DFT results

[r2SCAN+rVV10] orthorhombic IrSi(011)/orthorhombic Ca2Ga2O5(010): shortest distance across = 1.67 Å, interface dipole = 0.978 eV
[r2SCAN+rVV10] monoclinic CoGe(110)/cubic Na2Se(111): shortest distance across = 2.40 Å, interface dipole = 2.18 eV
[r2SCAN+rVV10] cubic ScAs(100)/tetragonal WO3(001): shortest distance across = 2.06 Å, interface dipole = -2.17 eV
[r2SCAN+rVV10] hexagonal NiSb(10-10)/cubic InAs(110): shortest distance across = 2.51 Å, interface dipole = 0.219 eV
[r2SCAN+rVV10] Fm-3m Ir(111) on P-3m1 BaMg2Sb2(0001): shortest distance across = 2.66 Å, interface dipole = 2.32 eV
[r2SCAN+rVV10] face-centered cubic Au(111)/trigonal Pr2O2S(0001): shortest distance across = 2.35 Å, interface dipole = 1.28 eV
[r2SCAN+rVV10] monoclinic Ga2Se3(010)/cubic C(110): shortest distance across = 2.01 Å
[r2SCAN+rVV10] Fm-3m Au(110) on P-4m2 InGaAs2(100) [zincblende (110)]: shortest distance across = 2.46 Å, interface dipole = 0.466 eV